Computed values

compound & case & theory & remark & bond length r(H–Ga) at the defect centre (64-site cell, one-point Brillouin-zone sampling) [angstrom] \\
\hline
zinc-blende GaP & interstitial H complexed with substitutional Te on the P site, C3v-symmetric defect, net charge 0 & PBEsol at r²SCAN's lattice & the cell may be too small & 1.643 \\